Simulation summary

formula & symmetry & case & theory & remark & result \\
\hline
pristine iridium (111) substrate & - & O atom (bonded to H and C) of intact adsorbed acetic acid, θ = 0.98 nm⁻² & r2SCAN+rVV10 & - & bond length O-H 1.00 Å; bond length O-C 1.30 Å; height above the adsorbate-free surface's top heavy atom 3.0 Å \\
gaseous PN & - & name: phosphorus mononitride & ωB97X-D3(BJ) & - & Hirshfeld charge on the P atom 0.30 e; Hirshfeld charge on the N atom -0.30 e \\
tetragonal (P42/nmc) phase of Hf$_{0.5}$Zr$_{0.5}$O$_{2}$ doped with Ga on 6.25% of cation sites, with 1.56% of the O sites vacant for charge compensation & - & polar-phase (001) in-plane lattice, ε$_{∥}$ = -1%, this phase in its lowest-energy epitaxial orientation, single quasirandom Hf$_{15}$Zr$_{15}$Ga$_{2}$O$_{63}$ supercell & GGA-PBEsol & the same calculation in r2SCAN+rVV10 missed its lab check; linear only in small fields & mean static permittivity (at fixed strain) 48.0; static permittivity normal to the film (at fixed strain, with its fourfold axis in the film's plane) 65.9; lowest principal static permittivity (at fixed strain) 19.5; middle principal static permittivity (at fixed strain) 58.3; highest principal static permittivity (at fixed strain) 66.2 \\
NH$_{2}$/NH-terminated β-Si$_{3}$N$_{4}$(0001) (6.0 NH$_{2}$/nm², 6.0 NH/nm²) & - & etch step (*N)2GeF2 + H2O(g) → (*N)GeF2(OH) + *NH (H2O breaking the Ge-N back bond; once the site has reacted with 1 HF; Ge in place of the reacting Si atom; the site also has a dative bond to *NH2), 1.50 nm² slab model & transition-state theory on rev-vdW-DF2//r2SCAN+rVV10 & r2SCAN+rVV10 missed its lab check on barriers; a higher saddle may lie on the way & log10 of the rate of crossing the barrier in s⁻¹ (from the gas at 1 Torr, per free site, 25 °C) -7.8; log10 of the rate of crossing the barrier in s⁻¹ (from the gas at 1 Torr, per free site, 250 °C) -3.8; log10 of the rate of crossing the barrier in s⁻¹ (from the gas at 1 Torr, per free site, 600 °C) -1.6; log10 of the rate constant of crossing the barrier in s⁻¹ (from the adsorbed state, 25 °C) -5.9; log10 of the rate constant of crossing the barrier in s⁻¹ (from the adsorbed state, 250 °C) 1.9; log10 of the rate constant of crossing the barrier in s⁻¹ (from the adsorbed state, 600 °C) 6.0 \\
Ru(dmbd)(CO)3 adsorbed on Ru(0001) precovered with 10.1 H per nm² & - & 1.59 nm² cell, dmbd: 2,3-dimethylbutadiene & r2SCAN+rVV10//rev-vdW-DF2 & the same calculation in rev-vdW-DF2 missed its lab check on clean surfaces; a ligand is bound by another atom than usual; an adsorbed state may be short-lived; the search may have missed a lower arrangement of the layer & change in adsorption energy from the clean surface (positive if weaker) 0.75 eV \\
anatase TiO2 with 2 In for Ti and 2 interstitial Li in 8 formula units & - & lowest arrangement found, stress-free, space group P1 & GGA-PBEsol & not checked against measurements & lowest zone-center optical phonon (26-atom cell, no LO-TO splitting) 70 cm-1; highest zone-center optical phonon (26-atom cell, no LO-TO splitting) 792 cm-1 \\
dried amorphous SiO2, with strained, exposed Si and 1.4 free OH per nm² & - & C atom (in C8H24N4Ta; bonded to 3 H and N; one of 8 alike) of reacted Ta(NMe2)5 (split into C8H24N4Ta (on O) and C2H6N (on Si)), coverage 0.69 per nm² & r2SCAN ΔSCF on r2SCAN+rVV10 geometries & not checked against measurements; one small patch, and a learned potential made the glass; the surface is metastable, as it has a lower form; other products may be lower & core-level C 1s binding-energy shift (relative to C bonded to 3 H and N in gaseous Ta(NMe2)5) 0.23 eV; initial-state part of the C 1s shift (relative to C bonded to 3 H and N in gaseous Ta(NMe2)5) 0.88 eV; final-state (screening) part of the C 1s shift (relative to C bonded to 3 H and N in gaseous Ta(NMe2)5) -0.65 eV \\
wurtzite GaN & P63mc & P on N's site, neutral, averaged over directions & PBEsol (partly with r2SCAN force constants) + T-matrix and Boltzmann transport & the same calculation in r2SCAN missed its lab check & threshold defect concentration (lowering the lattice thermal conductivity at 300 K by 10%) 1.6e+19 cm⁻³; threshold defect concentration (lowering the lattice thermal conductivity at 300 K by 50%) 2.9e+20 cm⁻³ \\
the gas-phase ion-pair formation e⁻ + PCl2(SH) → PCl(SH)⁺ + Cl⁻ + e⁻ & - & - & ωB97M-V//ωB97X-D3(BJ) & not checked against measurements & thermochemical threshold energy at 0 K 7.55 eV \\
rutile TiO$_{2}$ with 2 Al_Ti and 1 V_O per 16-f.u. cell & - & lowest-energy config. found, (101) film, ε$_{biaxial}$ = -1%, SG P1, ideal rutile a, b, c axes & GGA-PBEsol & the same calculation in PBEsol on the r2SCAN+rVV10 structure missed its lab check; the rutile cell can't hold a distortion that may lower it; for one orientation of the dopants & optical permittivity along a 6.26; optical permittivity along b 6.23; optical permittivity along c 7.65 \\
breakdown of SiH$_{3}$OH already adsorbed on molybdenum (321) into SiH$_{3}$* and OH* & - & - & optB88-vdW//rev-vdW-DF2 & not checked against measurements & reaction energy (each species adsorbed separately) -1.17 eV \\
D019 Al3Y(0001) with one adsorbed N atom per cell & - & surface area per cell: 137 Å² & r²SCAN & - & mean Al-N bond length between added atoms and the substrate 1.81 Å; mean Y-N bond length between added atoms and the substrate 2.20 Å \\
CoAl & No. 221 & bound S–vacancy pair, with the vacancy on the Co site, & r²SCAN & not checked against measurements; run without spin, though r2SCAN would give the crystal moments; the small cell strains the interstitial, raising its energy & log10 of the vacancies per host atom needed to trap half of the S (100 °C) -49.7; log10 of the vacancies per host atom needed to trap half of the S (400 °C) -27.7; log10 of the vacancies per host atom needed to trap half of the S (800 °C) -17.5 \\
S at the coincidence interface of Cu(111) with O-terminated α-quartz SiO2(0001) & - & one solute atom per 0.66 nm², matched at 4:1 surface cells, rotated by 0°, SiO2 strained by 2.8% and 2.8% & GGA-PBEsol & the same calculation in r2SCAN missed its lab check; an idealized interface, with no sites tried inside the SiO2; the conductor would break within itself first; the bare oxygen-rich face may have a lower form & Rice-Wang change in the work of separation per solute atom (negative if embrittling) (solute on the Cu fracture surface) -1.44 eV \\
the aqueous cleavage of the Si-O bond of Si(OSiH3)2(CH3)-OSiH3 (a cluster model of a low-k organosilicate) by water (helped by H2PO4⁻) & - & 3 further explicit waters, etchant at 1 mol/L, associative path & B3LYP-D4/C-PCM & this method missed its lab check & Gibbs energy rise at 25 °C (between the two points that set ωB97M-V's barrier) 84.8 kJ/mol \\
IrCl2 adspecies on the Si-terminated (011) surface of IrSi (cell axes b < a < c) & - & - & optB88-vdW//rev-vdW-DF2 & the same calculation in rev-vdW-DF2 missed its lab check & formation energy (against Ir(s), HCl(g) and H2(g)) -1.13 eV \\
Si$_{40}$C$_{44}$H$_{60}$ model of a-SiC:H at 42 at% H & - & one Kr atom, transition-state geometry, bottleneck of one supercell, Si9C9 ring, centered 1.42 Å from the nearest atom of the pristine host, shortest guest–host distance 2.16 Å for Kr···H & r2SCAN+rVV10 & the glass is a bond-switching model & Bader charge of Kr 0.00 e; largest displacement of an atom of the glass 1.51 Å; strain energy of the glass 1.73 eV \\
low-density amorphous InGaZnO$_{4}$ (4.75 g/cm³) & - & In atom (bonded to 5 O; 3.81 Å from the defect) at an O vacancy holding one H (charge -1; as H on metal; the missing O was bonded to 2 In and 1 Ga; nearest metals Ga at 1.6 Å, In at 2.3 Å, Ga at 3.3 Å, In at 3.6 Å and In at 3.7 Å) & r²SCAN & such values missed their lab check, which had only other elements; a learned potential made the glass; metals trap two of the electrons, and in HSE06 such forms are almost never as stable as charge +1 & quadrupole coupling C_Q of ¹¹⁵In 233 MHz; field-gradient asymmetry η 0.33 \\
fully passivated Si(100)-2×1 with one NH$_{2}$ on each dimer atom along one side of the row and one H on each along the other & - & band of the antisymmetric deformation of CH3 bonded to Si (6 modes per cell) at the reacting site after the step N-H* + SiMe3(NMe2) → N-SiMe3* + HNMe2, A$_{cell}$ = 1.2 nm² & r2SCAN+rVV10 & not checked against measurements; this method's intensities are noisy on Si and Ge, and weak ones by twofold or more; the product may have lower forms & infrared intensity (per cell, field normal to the surface) 11 km/mol \\
TiBr$_{3}$/Al$_{3}$Ti(110) (Al-terminated) & - & - & r2SCAN+rVV10//rev-vdW-DF2 & the same calculation in rev-vdW-DF2 missed its lab check; may include the slab's own magnetism; the program warned about an electronic state & adsorption energy (negative if bound) -2.78 eV; formation energy (against Ti(s), HBr(g) and H2(g)) -5.92 eV \\
tetragonal PbTiO3 & P4mm & interstitial W & DD-RSH-CAM & a lower state may be missing; an unsure finite-size correction; the guest may have taken a host atom's site; this method missed its lab check on levels & zero phonon line (electron capture at charge +6) 2.01 eV; relaxation energy (electron capture at charge +6) 0.81 eV; mean phonon energy (electron capture at charge +6) 69 meV; lower bound on the Huang Rhys factor (electron capture at charge +6) 11.8; classical barrier to nonradiative capture (electron capture at charge +6) 0.45 eV; emission peak if radiative (electron capture at charge +6) 1.21 eV \\
monoclinic (P21/c) ZrO2 with V on 12.5% of the cation sites and N on 6.25% of the anion sites & - & stress-free, one quasi-random Zr28V4O60N4 cell & HSE & not checked against measurements & shortest edge of the pseudocubic cell 5.125 Å; middle edge of the pseudocubic cell 5.136 Å; longest edge of the pseudocubic cell 5.356 Å \\
gaseous AlMe2(CF3)⁺ & - & doublet, cation of: dimethyl(trifluoromethyl)aluminium & ωB97X-D3(BJ) & - & Hirshfeld charge on the Al atom 0.78 e; Hirshfeld charge on each methyl ligand -0.02 e; Hirshfeld charge on the trifluoromethyl ligand 0.25 e; Hirshfeld spin population on the Al atom 0.11; Hirshfeld spin population on each methyl ligand 0.04; Hirshfeld spin population on the trifluoromethyl ligand 0.82 \\
Si-H cleavage reaction between the OH⁻ anion and SiGe in aqueous media (cluster model: SiH(GeH$_{3}$)$_{2}$-H) & - & 3 added explicit waters, c(etchant) = 1 mol/L, along the associative path & ωB97M-V/C-PCM//B3LYP-D4 & this method missed its lab check & Gibbs energy of the reactant complex relative to the separated reactants (25 °C) 41.9 kJ/mol; Gibbs energy of the first transition state relative to the separated reactants (Si-O forms, 25 °C) 44.9 kJ/mol; Gibbs energy of the first intermediate relative to the separated reactants (adduct, 25 °C) 13.9 kJ/mol; Gibbs energy of the second transition state relative to the separated reactants (Si-H breaks, 25 °C) 69.4 kJ/mol; Gibbs energy of the second intermediate relative to the separated reactants (with the bond broken and a new group on the center, 25 °C) 60.0 kJ/mol; Gibbs energy of the product complex relative to the separated reactants (25 °C) -62.8 kJ/mol \\
Ni$_{5}$Al$_{3}$ & No. 65 & exchange of a host Ni atom with a neighboring Ni vacancy, atom moves 2.64 Å from the 4e to the 4h nickel site, a shift of (0.03, -0.25, 0.5) in direct coordinates, axes chosen with a shorter than b & LAK + a wind-force scattering model & the same calculation in r2SCAN missed its lab check; its sign is often wrong in transition metals & electron-wind coefficient K, the wind's effective charge times the resistivity (negative if pushed along the electron flow) (current along the jump) -55 μΩ cm \\
Mn at the Σ11 (332)[1$\bar{1}$0] symmetric tilt grain boundary of fcc Cu & - & X_Cu substitutional at the GB, distance to GB plane 1.1 Å, one X atom per 1.20 nm² & r²SCAN & this method missed its lab check & segregation energy from a substitutional site in bulk Cu (negative if bound) -0.11 eV \\
Se–Rb pair (neutral atoms, isolated) & - & lowest electronic state found, head-on collision, vs. center-of-mass energy & scalar-relativistic Hartree-Fock & not checked against measurements & distance of closest approach (at 1 eV) 2.242 Å; distance of closest approach (at 3 eV) 2.095 Å; distance of closest approach (at 10 eV) 1.791 Å; distance of closest approach (at 30 eV) 1.459 Å; distance of closest approach (at 100 eV) 1.137 Å; distance of closest approach (at 300 eV) 0.858 Å \\
gas-phase dissociative ionization e⁻ + Se(NH2)(OiPr) → Se(OiPr) + NH2⁺ + 2 e⁻ & - & - & CCSD(T)//ωB97X-D3(BJ) & not checked against measurements & thermochemical threshold energy at 0 K 13.69 eV \\
loss of one H atom from adsorbed CH$_{2}$NH to the Ni/Si-terminated NiSi(111) surface, leaving CH$_{2}$N* and H* & - & - & rev-vdW-DF2 & not checked against measurements & reaction energy (each species adsorbed separately) -0.04 eV \\
zinc blende Ge$_{0.5}$Si$_{0.5}$ & - & palladium dopant on a silicon site (Pd$_\text{Si}$), ordered cell, neutral defect & r²SCAN & rough, as its electronic state depends on the k-points; rough, as an atom is too loosely held to be harmonic & on-site force constant of Pd (softest direction) 8.5 eV/Å²; on-site force constant of Pd (intermediate direction) 9.2 eV/Å²; on-site force constant of Pd (stiffest direction) 14.4 eV/Å² \\
bare InP(110) & - & surface In atom (bonded to 3 P; 0.7 Å below the surface's top heavy atom; one of 6 alike) & PBEsol ΔSCF on r2SCAN+rVV10 geometries & - & core-level In 3d5/2 binding-energy shift (relative to the substrate's own line) 0.28 eV \\
gas-phase reaction SeMe(OSiMe3) → SeMe + OSiMe3 & - & - & a collision-limit estimate on r2SCAN-D4//PBE0-D3(BJ) & not checked against measurements & log10 of an upper bound on the high-pressure rate constant in s⁻¹ (200 °C) -9.5; log10 of an upper bound on the high-pressure rate constant in s⁻¹ (300 °C) -4.6; log10 of an upper bound on the high-pressure rate constant in s⁻¹ (400 °C) -1.1 \\